DFT results

Within HSE, RbCrTe2O8 (P-3) is found to have a ρ of 4.077 g/cm3, an average nearest-neighbor distance of 1.933 Å, a unit-cell edge length a of 5.187 Å, a c-axis length of 9.101 Å and a mean bond length between the Te site and its 4 nearest neighbours of 1.811 Å.